{"formula": "rhombohedral Ba1 In4 Ir1 Rh2", "sg": "R-3m, no. 166", "case": "+1.5% (11-20) biaxial strain", "xc": "PET-OMAD-S (machine-learned potential)", "strain energy E_s [meV per atom]": 3.437, "mean in-plane stress (negative in compression) [GPa]": 1.671}
{"formula": "cubic B1 Bi2 Ni6", "sg": "Fm-3m, no. 225", "case": "uniaxial strain ε = +1% along [110]", "xc": "MS2", "near-Fermi-level density of states (DOS, window half-width ≈ 0.2 eV) [states/eV per atom]": 0.808}
{"formula": "α-CF4", "sg": "C2/c", "case": "at 4 GPa", "xc": "HSE06+D3", "first-shell F bond distance (max.) [Å]": 1.322, "change in cell volume [%]": -20.63}
{"formula": "tetragonal In1 Mg1 P1 Sn1", "sg": "P4mm, no. 99", "xc": "HSE06", "remark": "doubtful: it includes the strain energy of another functional's geometry", "heat of formation [eV/atom]": -0.1}